Calculated properties

gas-phase reaction AgCl(PEt3) → AgCl + PEt3 by PBE0-D3(BJ) (remark: not checked against measurements) => bond dissociation enthalpy, ΔH_298 196.9 kJ/mol, reaction entropy ΔS_r (298 K, 1 bar) 156 J/(mol K)
gas-phase reaction SbMe2(OMe) → SbMe2 + OMe by r2SCAN-D4//PBE0-D3(BJ) (remark: not checked against measurements) => bond dissociation enthalpy, ΔH_298 269.5 kJ/mol
gas-phase reaction Sn(NMe2)4 → Sn(NMe2)3 + NMe2 by CCSD(T)//PBE0-D3(BJ) (remark: not checked against measurements) => bond dissociation enthalpy, ΔH_298 243.3 kJ/mol
gas-phase reaction AlFCl2 → AlCl2 + F by ωB97M-V//PBE0-D3(BJ) (remark: not checked against measurements) => bond dissociation enthalpy, ΔH_298 641.7 kJ/mol, Δ_rG (298 K, 1 bar) 601 kJ/mol, Δ_rG (500 K, 1 bar) 573 kJ/mol, Δ_rG (700 K, 1 bar) 545 kJ/mol
gas-phase reaction GeBr2 → GeBr + Br by ωB97M-V//PBE0-D3(BJ) => bond dissociation enthalpy, ΔH_298 321.2 kJ/mol, Δ_rG (298 K, 1 bar) 287 kJ/mol, Δ_rG (500 K, 1 bar) 263 kJ/mol, Δ_rG (700 K, 1 bar) 239 kJ/mol
gas-phase reaction SnMe3 → SnMe2 + Me by ωB97M(2)//PBE0-D3(BJ) => bond dissociation enthalpy, ΔH_298 169.5 kJ/mol
gas-phase reaction SbCl2(hmds) → SbCl2 + hmds, hmds: bis(trimethylsilyl)amido by PBE0-D3(BJ) (remark: not checked against measurements) => bond dissociation enthalpy, ΔH_298 299.1 kJ/mol, reaction entropy ΔS_r (298 K, 1 bar) 220 J/(mol K)
gas-phase reaction Ti(MeCp)(OiPr)3 → Ti(MeCp)(OiPr)2 + OiPr by PBE0-D3(BJ) (remark: not checked against measurements) => bond dissociation enthalpy, ΔH_298 346.4 kJ/mol, reaction entropy ΔS_r (298 K, 1 bar) 194 J/(mol K)
gas-phase reaction PtF6 → PtF5 + F by ωB97M(2)//PBE0-D3(BJ) (remark: not checked against measurements; the functionals disagree widely; spin-orbit coupling is treated only roughly) => bond dissociation enthalpy, ΔH_298 201.2 kJ/mol
gas-phase reaction AlF(OH)2 → Al(OH)2 + F by r2SCAN-D4//PBE0-D3(BJ) (remark: not checked against measurements) => bond dissociation enthalpy, ΔH_298 638.6 kJ/mol
gas-phase reaction TiBr(OMe)3 → TiBr(OMe)2 + OMe by ωB97M(2)//PBE0-D3(BJ) (remark: not checked against measurements) => bond dissociation enthalpy, ΔH_298 394.9 kJ/mol
gas-phase reaction ReO3(OtBu) → ReO3 + OtBu by ωB97M-V//PBE0-D3(BJ) (remark: not checked against measurements) => bond dissociation enthalpy, ΔH_298 406.9 kJ/mol, Δ_rG (298 K, 1 bar) 353 kJ/mol, Δ_rG (500 K, 1 bar) 314 kJ/mol, Δ_rG (700 K, 1 bar) 275 kJ/mol
gas-phase reaction Hf(NMe2)3(OiPr) → Hf(NMe2)3 + OiPr by ωB97M-V//PBE0-D3(BJ) (remark: not checked against measurements) => bond dissociation enthalpy, ΔH_298 515.9 kJ/mol, Δ_rG (298 K, 1 bar) 464 kJ/mol, Δ_rG (500 K, 1 bar) 426 kJ/mol, Δ_rG (700 K, 1 bar) 388 kJ/mol
the gas-phase reaction ZrCl4(PH3) → ZrCl4 + PH3 by CCSD(T)//PBE0-D3(BJ) (remark: not checked against measurements) => bond dissociation enthalpy, ΔH_298 39.4 kJ/mol
gas-phase reaction W(NEtMe)6 → W(NEtMe)5 + NEtMe by PBE0-D3(BJ) (remark: not checked against measurements) => bond dissociation enthalpy, ΔH_298 189.0 kJ/mol, reaction entropy ΔS_r (298 K, 1 bar) 255 J/(mol K)
the gas-phase reaction WF(OH)5 → W(OH)5 + F by ωB97M-V//PBE0-D3(BJ) => bond dissociation enthalpy, ΔH_298 423.6 kJ/mol, Δ_rG (298 K, 1 bar) 379 kJ/mol, Δ_rG (500 K, 1 bar) 350 kJ/mol, Δ_rG (700 K, 1 bar) 321 kJ/mol